regular near-interface Hf-O bond for (100)-oriented orthorhombic Hf0.5Zr0.5O2 on amorphous SiO2, 0.2 Å into the orthorhombic Hf0.5Zr0.5O2 from interface 1, total charge 0, reaction: among the atoms of Hf-O + HF, a step that breaks Zr-O, Hf-O, Hf-O, Hf-O, Si-O and F-H and forms Zr-O, Hf-O, Hf-O, Si-F and O-H
functional: hybrid DFT (HSE06)
remark: one path at one site in one model; an end point may not be fully relaxed; the path dips below its end; not checked against measurements
energy of the final state relative to the neutral site alone and HF in the gas: -0.31 eV